Simulation summary

formula & case & theory & cation relaxation energy (E$_{relaxed}$ − E$_{neutral}$ geometry) [eV] \\
\hline
gaseous GaMe3(thf) & name: trimethyl(tetrahydrofuran)gallium & ωB97M-V//ωB97X-D3(BJ) & -1.13 \\